Calculated properties

With PBE+D3, we obtain for a two-dimensional (2D) nanosheet of SnSSe [Cm] (thickness 1 layer) (remark: doubtful) a conduction band minimum below the vacuum level of 5.4 eV.

Calculations on a neutral Ga vacancy in Zr4GaAlC2 [P-6m2] (32-atom cell) with PBE yield an electronic density of states near the Fermi level (within about 0.4 eV) of 0.456 states/eV per atom.

With revPBE, we obtain for diamond cubic Si [Fd-3m] a calculated bandgap of 0.7 eV. When Si (Fd-3m) is measured, the band gap is 1.14 eV (diamond, 298 K).

Calculations on HfSnO4 [P21/m] with PBEsol yield a calculated bandgap of 2.6 eV.

Calculations on a neutral Ga vacancy (site 3 of 3) in Ga3Al3P5As [P3m1] (36-atom cell) with PBEsol yield a mean radial displacement of the defect's first coordination shell (positive outward) of -0.246 angstrom and a maximum host-atom displacement of 0.450 angstrom.

With LDA (VWN), we obtain for a two-dimensional (2D) nanosheet of PbAl2GeI2 [P3m1] (2-layer-thick film) an electronic density of states near the Fermi level (within about 0.2 eV) of 0.345 states/eV per atom.

With HSE06@PBE, we obtain for Al6N5P [Cm] a calculated max. energy gap near EF of 1.569 eV and a calculated gap between the highest occupied and lowest unoccupied levels of 1.569 eV.

Calculations on NiPt2Pd3Si3 [Pm] with r2SCAN yield a ΔEf of -0.7 eV atom⁻¹.